Calculated properties

monoclinic HfO2(001) hydroxylated to 7.6 bridged OH groups/nm², surface Hf atom (bonded to 6 O, and to O of the adsorbate; 1.1 Å below the adsorbate-free surface's top heavy atom) beside reacted hexafluoroacetylacetone (enol) (split into C5HF6O2 (on Hf) and H (on O)), surface coverage 0.95 nm⁻² by PBEsol ΔSCF on r²SCAN+rVV10 geometries (remark: its lab check passed, but had no case like this; its calibration, in a metal, may not carry over; other products may be lower; less sure for a transition metal in a compound) → EB(Hf 4f7/2) (adsorbate-free surface E_vac = 0, calibrated to one experimental line) 21.42 eV